Simulation summary

- ordered W0.5Mo0.5S2 in #187, neutral tungsten monovacancy (VW), 24-atom supercell, referenced to the pure elements: optB86b-vdW (remark: doubtful: it includes the strain energy of another functional's geometry) formation energy 6.24 eV
- ordered SrZr0.5Ti0.5O3 in #87, (100) surface plane, slab thickness = 5.6 Å: r²SCAN+D3(BJ) electron affinity 1.58 eV
- ScInSi2O7 in #5, neutral silicon monovacancy (VSi), 33-atom supercell: r²SCAN mean outward shift of the defect site's first shell of neighbours 0.368 Å, largest shift of a host atom 1.367 Å
- TiTa2Si6 in #21, (001) surface plane, slab thickness = 6.6 Å: vdW-DF2 work function 4.07 eV